## Li3PS2Se2 (P-421m), (100) facet, 9.2 Å film
SevenNet-l3i5 (machine-learned potential) results
surface formation energy: 0.2 J m⁻²

## MgCd2ZnTe4 (Cm), (010) facet, 6.9 Å film
PBE results
surface formation energy: 0.2 J m⁻²

## Au5Ag (C2/m), (110) facet, 5.4 Å film
r²SCAN results
remark: doubtful: it includes the strain energy of another functional's geometry
surface formation energy: 1.1 J m⁻²

## InAlSb2 (R3m), (11-20) facet, 6.7 Å film
MACE-MPA-0 (machine-learned potential) results
surface formation energy: 0.4 J m⁻²

## ScAlO3 (C2/m), (100) surface, 18.5 Å film
PBE results
remark: doubtful: it includes the strain energy of another functional's geometry
surface formation energy: 0.5 J m⁻²

## hcp hafnium, (11-20) facet, 4.8 Å film
optB88-vdW results
remark: doubtful: it includes the strain energy of another functional's geometry
surface formation energy: 2.1 J m⁻²

## ZrTi5N6 (C2/m), (100) facet, 6.4 Å film
PBEsol results
surface formation energy: 1.7 J m⁻²

## rock-salt ScN (Fm-3m), (001) surface, 4.5 Å film
LDA (VWN) results
remark: doubtful: it includes the strain energy of another functional's geometry
surface formation energy: 1.5 J m⁻²

## WMo6 (C2/m), (110) facet, 12.9 Å film
PET-OMAD-S (machine-learned potential) results
surface formation energy: 3.2 J m⁻²

## GaAlP2 (Pmn21), (100) surface, 5.8 Å film
rSCAN results
remark: doubtful: it includes the strain energy of another functional's geometry
surface formation energy: 0.9 J m⁻²

## PdNiGe (P4/nmm), (001) facet, 18.6 Å film
PBE results
remark: doubtful: it includes the strain energy of another functional's geometry
surface formation energy: 1.0 J m⁻²

## NiCu2 (Immm), (100) facet, 3.7 Å film
EAM (force field) results
surface formation energy: 2.7 J m⁻²

## mercury (P63/mmc), (11-20) facet, 21.1 Å film
PBE results
remark: doubtful: it includes the strain energy of another functional's geometry
surface formation energy: 0.0 J m⁻²

## vanadium monoboride (Fm-3m), (110) facet, 10.6 Å film
LDA results
remark: doubtful: it includes the strain energy of another functional's geometry
surface formation energy: 4.4 J m⁻²

## CdPbSeTe (P3m1), (11-20) surface, 11.6 Å film
PBE results
surface formation energy: 0.1 J m⁻²

## Heusler Co2MnGa, (110) facet, 4.0 Å film
PBE results
surface formation energy: 2.0 J m⁻²

## HfTiN2 (P-3m1), (10-10) facet, 7.9 Å film
PET-OMat-S (machine-learned potential) results
surface formation energy: 1.5 J m⁻²

## TaNbTe8 (P422), (100) surface, 19.4 Å film
RPBE results
remark: doubtful: it includes the strain energy of another functional's geometry
surface formation energy: -0.1 J m⁻²

## Al2Ge2O7 (C2/c), (001) facet, 4.6 Å film
rigid-ion Morse (force field) results
surface formation energy: 2.1 J m⁻²

## face-centered cubic gold, (001) facet, 8.3 Å film
PBEsol results
surface formation energy: 1.2 J m⁻²
measured: Au (fcc, Fm-3m): mean surface energy = 1.4 J/m²

## thortveitite-type magnesium pyroarsenate, (110) facet, 5.2 Å film
PBE results
surface formation energy: 0.5 J m⁻²

## RuCuAl4 (I422), (100) surface, 6.0 Å film
PBE results
surface formation energy: 1.6 J m⁻²

## LiHg3 (P63/mmc), (0001) facet, 9.6 Å film
r²SCAN results
surface formation energy: 0.5 J m⁻²

## fcc cobalt, (001) facet, 5.3 Å film
PET-OMat-S (machine-learned potential) results
surface formation energy: 2.6 J m⁻²
measured: Co (Fm-3m): mean surface energy = 1.95 J/m² (solid at melting point)